First-principles data

HSE06 run on polar orthorhombic (Pca21) Hf0.5Zr0.5O2 with Y on 6.25% of the cation sites and Ta on 6.25% of the cation sites, stress-free, one quasi-random Hf14Zr14Y2Ta2O64 cell, single domain, axis 1 the long one and 3 along the polarization as counted from fluorite (remark: not checked against measurements) finished: stiffness tensor element c44 = 92 GPa, stiffness tensor element c55 = 84 GPa, stiffness tensor element c66 = 125 GPa
rev-vdW-DF2 run on SiH₂N(C(CH₃)(NCH(CH₃)₂))(CH(CH₃)₂) adsorbed on a NiSi₂(111) slab terminated by Si atoms finished: Bader charge on the adsorbate (net) = -0.31 e, ΔWF on adsorption, 1.54 nm² per adsorbate = -1.27 eV, harmonic ν_max of the adsorbate = 3123 cm⁻¹